{"formula": "Li3AgPb2Te4", "sg": "P-3m1", "xc": "Meep, on r2SCAN+rVV10 with the gap of HSE06", "wire-grid extinction ratio at 365 nm [dB]": 60.5, "wire-grid transmittance at 365 nm [%]": 58}
{"formula": "NbRe2B", "sg": "Cmcm", "xc": "Meep, on r2SCAN", "wire-grid extinction ratio at 365 nm [dB]": 45.2, "wire-grid transmittance at 365 nm [%]": 61}
{"formula": "Li4In7AlGe4Sb4", "sg": "P2", "xc": "Meep, on r2SCAN+rVV10 with the gap of HSE06", "wire-grid extinction ratio at 365 nm [dB]": 54.0, "wire-grid transmittance at 365 nm [%]": 57}
{"formula": "ordered Mg₀.₂Hg₀.₈Se", "sg": "I4̄m2, tetragonal", "xc": "Meep, on r2SCAN+rVV10", "wire-grid extinction ratio at 365 nm [dB]": 13.6, "wire-grid transmittance at 365 nm [%]": 71}
{"formula": "MgHf2CoNi2Sb2As", "sg": "P3m1", "xc": "Meep, on r2SCAN with the gap of HSE06", "wire-grid extinction ratio at 365 nm [dB]": 46.5, "wire-grid transmittance at 365 nm [%]": 59}
{"formula": "Os₂ReSc₃Ge₂B", "sg": "Amm2, orthorhombic", "xc": "Meep, on r2SCAN", "wire-grid extinction ratio at 365 nm [dB]": 49.9, "wire-grid transmittance at 365 nm [%]": 60}
{"formula": "Pb₂Ag₂Te₂Se", "sg": "R3̄m, rhombohedral", "case": "gap: G0W0, wavelength: 365, period: 100, width: 30, height: 150", "xc": "Meep, on r2SCAN+rVV10 with the gap of G0W0@r2SCAN", "wire-grid extinction ratio at 365 nm [dB]": 39.5, "wire-grid transmittance at 365 nm [%]": 65}
{"formula": "VTaP₄", "sg": "C2/m, monoclinic", "xc": "Meep, on r2SCAN", "wire-grid extinction ratio at 365 nm [dB]": 61.1, "wire-grid transmittance at 365 nm [%]": 57}
{"formula": "Ni₉O₁₀", "sg": "P1̄, triclinic", "xc": "Meep, on r2SCAN+U with the gap of HSE06", "wire-grid extinction ratio at 365 nm [dB]": 6.1, "wire-grid transmittance at 365 nm [%]": 82}
{"formula": "LiScNiSi", "sg": "F-43m", "xc": "Meep, on r2SCAN with the gap of HSE06", "wire-grid extinction ratio at 365 nm [dB]": 39.3, "wire-grid transmittance at 365 nm [%]": 62}
{"formula": "IrTe₃", "sg": "Im3̄, cubic", "xc": "Meep, on r2SCAN+rVV10", "wire-grid extinction ratio at 365 nm [dB]": 32.2, "wire-grid transmittance at 365 nm [%]": 65}
{"formula": "Pt₂SrO₄", "sg": "P4₂/mmc, tetragonal", "case": "gap: HSE06, wavelength: 365, period: 100, width: 30, height: 150", "xc": "Meep, on r2SCAN", "wire-grid extinction ratio at 365 nm [dB]": 9.9, "wire-grid transmittance at 365 nm [%]": 72}
{"formula": "Ir₈Bi₃Sb₅Se₆S₂", "sg": "R3, rhombohedral", "case": "gap: own, wavelength: 365, period: 100, width: 30, height: 150", "xc": "Meep, on r2SCAN with the gap of VASP's r2SCAN", "wire-grid extinction ratio at 365 nm [dB]": 48.1, "wire-grid transmittance at 365 nm [%]": 60}
{"formula": "Ru₃Ag₂Te₆S", "sg": "Pmn2₁, orthorhombic", "case": "gap: HSE06, wavelength: 365, period: 100, width: 30, height: 150", "xc": "Meep, on r2SCAN+rVV10", "wire-grid extinction ratio at 365 nm [dB]": 41.4, "wire-grid transmittance at 365 nm [%]": 62}
{"formula": "IrOs₂Re₄", "sg": "P2₁/m, monoclinic", "xc": "Meep, on r2SCAN", "wire-grid extinction ratio at 365 nm [dB]": 46.4}
{"formula": "Rh₄TiSc₃SbTe₃", "sg": "P4̄2m, tetragonal", "case": "gap: HSE06, wavelength: 365, period: 100, width: 30, height: 150", "xc": "Meep, on r2SCAN with the gap of HSE06", "wire-grid extinction ratio at 365 nm [dB]": 46.6, "wire-grid transmittance at 365 nm [%]": 61}